Simulation summary

compound & symmetry & case & method & remark & γ_surf [J m-2] \\
\hline
SrIrCoB2 & I-4m2 & (100) surface, 7.5 Å film & GGA-PBEsol & - & 2.09 \\
Y5InAl4 & P4/mmm & (110) surface, 5.1 Å film & r²SCAN & - & 1.07 \\
MgHgZn2S4 & R3m & (11-20) surface, 3.9 Å film & DFT-LDA & doubtful: it includes the strain energy of another functional's geometry & 0.50 \\
ordered Cd0.6Zn0.4S (100) surface & No. 5 & 17.9 Å film & r2SCAN+D4 & doubtful: it includes the strain energy of another functional's geometry & 1.00 \\
VW2Ge3Si3 (110) surface & No. 107 & 9.1 Å film & GGA-PBEsol & - & 2.20 \\
antifluorite potassium polonide (111) surface & - & 14.3 Å film & HSE & - & 0.13 \\
Ba2H3I (11-20) surface & No. 164 & 6.7 Å film & WC & doubtful: it includes the strain energy of another functional's geometry & 0.41 \\
BaPd4B (001) surface & No. 62 & 17.9 Å film & DFT-LDA & doubtful: it includes the strain energy of another functional's geometry & 1.20 \\
ordered Hf0.2Ti0.8C (001) surface & No. 87 & 8.7 Å film & r2SCAN+D3(BJ)+SOC & doubtful: it includes the strain energy of another functional's geometry & 2.21 \\
Ti4Ta2C5 (110) surface & No. 12 & 13.3 Å film & AM05 & doubtful: it includes the strain energy of another functional's geometry & 3.29 \\
TaFeGe (010) surface & No. 62 & 5.7 Å film & r²SCAN & doubtful: it includes the strain energy of another functional's geometry & 2.48 \\
SrCaGe (100) surface & No. 129 & 22.0 Å film & PBEsol+D3(BJ) & doubtful: it includes the strain energy of another functional's geometry & 0.88 \\